DFT results

* MnPt3 (space group P6_3/mmc), (0001) slab, 11.2 Å thick film: GAM E_vac − EF 4.99 eV
* Al3Ti2Zn (space group P6_3/mmc), (10-10) slab, 8.9 Å thick film: PBEsol E_vac − EF 4.21 eV
* ordered Ta2W0.5Mo0.5 (space group P4/mmm), (110) slab, 9.1 Å thick film: r2SCAN E_vac − EF 4.77 eV
* B3Os2 (space group P6_3/mmc), (10-10) slab, 7.6 Å thick film: PBEsol E_vac − EF 5.27 eV
* AuTa, slab cut parallel to the (101) plane, ~12 Å slab cut parallel to {111} of the cubic parent structure, with Nb occupying the outermost Ta sites: LDA E_vac − EF 4.92 eV
* Mg3N3W (space group Cmcm), (001) slab, 6.6 Å thick film: r²SCAN+D3(BJ)-ATM+SOC E_vac − EF 3.31 eV
* Cu2Sb-type AlGeMn, (100) slab, 3.8 Å thick film: PBEsol E_vac − EF 4.53 eV
* Ag7Cu (space group Cmmm), (100) slab, 15.5 Å thick film: optPBE-vdW E_vac − EF 4.47 eV
* Al5Co2NiRu2 (space group R-3m), (11-20) slab, 8.2 Å thick film: r2SCAN E_vac − EF 4.84 eV
* Ir5Pt (space group P4/mmm), (101) surface, 10.6 Å film: r²SCAN+SOC E_vac − EF 5.09 eV
* As2IrSc6 (space group P-62m), (10-10) slab, 12.6 Å thick film: HSE06 E_vac − EF 2.98 eV
* Rh2Pd (space group I4/mmm), (100) surface, 6.7 Å film: PBEsol E_vac − EF 4.77 eV